{"formula": "iridium germanide IrGe", "sg": "Pnma, orthorhombic", "xc": "PBEsol", "remark": "doubtful", "index of refraction at 589 nm": 3.395}
{"formula": "sodium calcium antimonide NaCaSb", "sg": "F-43m, cubic", "xc": "HSE06", "a [Å]": 7.375, "D_calc [g cm⁻³]": 3.061, "mean NN distance [Å]": 3.193, "average distance d_avg from Ca to the 4 nearest atoms [Å]": 3.193}
{"formula": "Ni-Pd-Au compound Ni2Pd2Au", "sg": "Pmmm, orthorhombic", "case": "(1,1) superlattice", "xc": "rVV10", "net spin moment [μ_B/atom]": 0.38}
{"formula": "nickel gallium telluride Ni3GaTe2", "case": "2D sheet, bilayer, 180° twist, Te on top of Te", "xc": "HISS", "computed energy gap [eV]": 0.00}